Calculated properties

- HfVPtS6 in Cm: DFT (LDA) net moment 0.11 μB per atom
- tetragonal Pt4Fe5 in I4/mmm, ferromagnetic: DFT-r2SCAN net moment 1.91 μB per atom
- monoclinic Sn3ReS6Se2 in Pm: MGGAC net moment 0.15 μB per atom
- trigonal CuRuF6 in P-31c, in the RuAgF6 lattice: DFT-HSE06 net moment 0.38 μB per atom
- rhombohedral MoAg2Br6 in R-3: PBEsol+SOC net moment 0.22 μB per atom
- tetragonal Cu3Ti2 in I4/mmm, +0.75% shear, axes [001] and [100]: DFT-PBEsol net moment 0.15 μB per atom
- tetragonal Ru3MnTi2 in P4/mmm, in the V2MnRu3 lattice: DFT-PBEsol net moment 0.53 μB per atom
- Fe2CoCuB4 in Imm2, -0.8% uniaxial strain along [100]: DFT-PBEsol net moment 0.18 μB per atom
- orthorhombic Ni2Pt2CoFe3 in Pmmm, under uniaxial strain of +0.75% in the [100] direction: DFT-PBEsol net moment 1.48 μB per atom
- VHf3S4Te4 in P3m1: rMS-RPBEl net moment 0.10 μB per atom
- Pb3Fe2O4Cl2 in I4/mmm: BEEF-vdW net moment 0.66 μB per atom
- orthorhombic Ag5Mn in Amm2: DFT-HSE06 (remark: not the ground state) net moment 0.76 μB per atom
- TiFe4Ir in F-43m, spins up-up-down-down: r2SCAN+SOC net moment 0.00 μB per atom
- Co5Ni3Pt2 in Amm2, +6.75% shear strain between [010] and [001]: DFT-r2SCAN net moment 1.27 μB per atom
- orthorhombic CrPdO4 in Cmmm, ↑↑↓: DFT-HSE06 net moment 0.11 μB per atom
- orthorhombic Ga2MoSbO8 in Cmmm: DFT-r2SCAN (remark: not the ground state) net moment 0.08 μB per atom
- tetragonal NiLaO2 in P4/mmm, under uniaxial strain of +0.8% in the [001] direction: HISS net moment 0.25 μB per atom
- Mn5FePt2Ni8 in P-1, -1% biaxial strain in the (001) plane: DFT-PBEsol net moment 1.40 μB per atom
- Fe7InCN in F-43m: DFT-HSE06 net moment 1.87 μB per atom
- orthorhombic Pb2IrU in Immm: LDA (VWN) net moment 0.41 μB per atom
- tetragonal Al2PdRhFe2Ti2 in P-4m2: DFT-PBEsol (remark: doubtful) net moment 0.03 μB per atom
- NiFe3O6 in Cmmm: AM05 net moment 0.43 μB per atom
- γ′-Co3Ti: SOGGA11 net moment 0.69 μB per atom
- monoclinic Sn2MnO2Cl2 in C2/m, parallel spin alignment: rev-vdW-DF2 net moment 0.71 μB per atom